Computed values

Formula & Symmetry & Method & Energy of mixing from CdTe and CdSe in the P63mc structure [meV/atom] \\
\hline
ordered CdTe$_{0.75}$Se$_{0.25}$ & P6$_{3}$mc, #186 & bond-order (force field) & 6.381 \\